Calculated properties

- La3Mg4Si4 [Immm]: Meep, on r²SCAN dense-line contrast of the mask 92.6 %, mask ΔBF between two pitches 12.7 nm
- Gd3Pt [Pnma]: Meep, on r²SCAN dense-line contrast of the mask 95.4 %, mask ΔBF between two pitches 9.9 nm
- CaTi2O4 [Cmcm]: Meep, on r²SCAN dense-line contrast of the mask 100 %, mask ΔBF between two pitches 14.9 nm
- Ho2Ta2C3 [C2/m]: Meep, on r²SCAN dense-line contrast of the mask 98.0 %, mask ΔBF between two pitches 5.5 nm
- PrGaC [Cmcm]: Meep, on r²SCAN dense-line contrast of the mask 94.5 %, mask ΔBF between two pitches 6.9 nm
- Mg₂ZrCu [#129]: Meep, on r²SCAN dense-line contrast of the mask 94.0 %, mask ΔBF between two pitches 17.2 nm
- CaNiPd₃O₈ [#166]: Meep, on r²SCAN with the gap of HSE06 dense-line contrast of the mask 97.8 %, mask ΔBF between two pitches 5.6 nm
- Ag₆CdGa [#123]: Meep, on r²SCAN dense-line contrast of the mask 95.8 %, mask ΔBF between two pitches 12.8 nm
- MnFe₅ [#38]: Meep, on r²SCAN dense-line contrast of the mask 94.5 %, mask ΔBF between two pitches 13.4 nm
- Fe5Ir3 [Cmmm]: Meep, on r²SCAN dense-line contrast of the mask 93.6 %, mask ΔBF between two pitches 11.5 nm
- Pa3Ni4Si4 [Immm]: Meep, on r²SCAN dense-line contrast of the mask 96.3 %, mask ΔBF between two pitches 5.4 nm
- MnRh₄In₃ [#229]: Meep, on r²SCAN dense-line contrast of the mask 97.8 %, mask ΔBF between two pitches 5.6 nm
- La₃OsSi₂ [#62]: Meep, on r²SCAN dense-line contrast of the mask 94.2 %, mask ΔBF between two pitches 9.5 nm
- Bi₅Se₈ [#216]: Meep, on r²SCAN dense-line contrast of the mask 93.4 %, mask ΔBF between two pitches 15.1 nm
- YAuIn [#189]: Meep, on r²SCAN dense-line contrast of the mask 94.6 %, mask ΔBF between two pitches 9.3 nm
- ZrNi₄In [#216]: Meep, on r²SCAN dense-line contrast of the mask 93.4 %, mask ΔBF between two pitches 12.2 nm